Computed values

Crystal, Symmetry, Method, Remark, Heat of formation [eV per atom], measured
CdZn3O4, "P-4m2, tetragonal", HSE, -, -1.4, -
ZnIn2Cl4, C2/m, r²SCAN, doubtful: it includes the strain energy of another functional's geometry, -1.1, -
HfSiGe2O8, "Cmmm, orthorhombic", GGA-PBEsol, -, -2.4, -
ZnSc2GeN4, I-4, vdW-DF3-opt1, -, -1.1, -
ScAuTe2, "R3m, rhombohedral", rMS-RPBEl, -, -0.8, -
Pt2AgAu5, "I4/mmm, tetragonal", PET-OMAD-S (machine-learned potential), -, 0.0, -
GeBi2Te4, "R3m, rhombohedral", DFT-LDA, -, -0.1, "GeBi2Te4 (R-3m): formation enthalpy -0.2218 eV/atom (298 K, EMF)"
Y2Ag4Ga3Si, "Amm2, orthorhombic", r²SCAN, -, -0.4, -
ScBiO4, C2/c, DFT-LDA, doubtful: it includes the strain energy of another functional's geometry, -2.1, -
Hf3TiO8, P-43m, r²SCAN, -, -3.6, -
B5AlP4As2, P3m1, r²SCAN, -, -0.2, -
scandium(III) selenide, "R-3c, rhombohedral", OFR2, -, -1.8, -
SrRh4P3, "P4/mmm, tetragonal", r²SCAN, -, -1.0, -
HfTa2VC2, "Pm, monoclinic", r²SCAN-L, doubtful: it includes the strain energy of another functional's geometry, -0.6, -
CdMg2O3, "P-3m1, trigonal", DFT-LDA, -, -2.4, -
BiPTe2S, "P2/m, monoclinic", DFT-LDA, doubtful: it includes the strain energy of another functional's geometry, -0.1, -
ScZrNi2, "Amm2, orthorhombic", SevenNet-l3i5 (machine-learned potential), -, -0.5, -
Na3SbS2Se2, "Fmm2, orthorhombic", PET-OMAD-S (machine-learned potential), -, -0.7, -
Al3BP3As, "Pmm2, orthorhombic", DFT-LDA, -, -0.4, -
Ga3P2As, "P6_3mc, hexagonal", vdW-DF2, -, -0.4, -
TiNiSi, "C2/m, monoclinic", r²SCAN+rVV10, -, -0.7, -
In3Al4P4As3, "R3m, rhombohedral", r²SCAN, -, -0.5, -
NbTa2VC2, "Pm, monoclinic", HSE, doubtful: it includes the strain energy of another functional's geometry, -0.7, -
Sc4Au3In, "R-3m, rhombohedral", HSE, -, -0.8, -
TlCu3Se2, C2/m, GGA-PBEsol, -, -0.2, -
RuPdAs, "P4/nmm, tetragonal", PET-MAD-S 1.6 (machine-learned potential), -, -0.2, -
LaCu2Ag3, "P6/mmm, hexagonal", GGA-PBEsol, -, -0.1, -
Ta2PtPd, Cmmm, TM, doubtful: it includes the strain energy of another functional's geometry, -0.5, -
GaAl2Sb3, P3m1, PET-OMAD-S (machine-learned potential), -, -0.1, -
La2NiPtSi2, Pc, r²SCAN+rVV10, -, -1.0, -
magnesium orthosilicate, "Fd-3m, cubic", DFT-LDA, doubtful: it includes the strain energy of another functional's geometry, -3.1, "formation enthalpy -2127 kJ/mol, or -3.1492 eV/atom (ringwoodite, 298 K)"
Ti2AgPdGa2, "P-6m2, hexagonal", GGA-PBEsol, -, -0.5, -